Simulation summary

| Formula | Case | Functional | Remark | Nuclear quadrupole coupling constant C_Q of ¹⁷O [MHz] |
|---|---|---|---|---|
| low-density a-InGaZnO₄ (ρ = 5.53 g/cm³) | O atom (bonded to 1 In, 2 Ga and 1 Zn at 1.92 to 2.28 Å), defect-free quenched configuration #2 | HSE06 on r2SCAN geometries | such values missed their lab check; a learned potential made the glass | 2.11 |